Simulation summary

| Compound | Space group | Method | Enthalpy of formation [eV per atom] |
|---|---|---|---|
| TiAuZnAl | F-43m | HSE06 | -0.25 |
| In3Ga2AlP6 | P-4m2 | r²SCAN | -0.46 |